Compound; Theory; Remark; d_min(Ti-Ti) [Å]
(31-42) twinning boundary in Ti (hcp); DFT (r2SCAN); may depend on the cell's size; 2.54